When the Sb_{Bi} defect in BiInMg2 (P4/mmm, #123) (1 in 8) is calculated with HSE06, the substitution energy is -0.1 eV. When the S_{Te} defect (site 4 of 4) in VMo3Se4Te4 (P3m1, #156) (8.33% S) is calculated with PBEsol+DMFT, the largest lasting moment of a d shell in the paramagnet is 0.689 μB and the largest instantaneous moment of a d shell is 1.944 μB.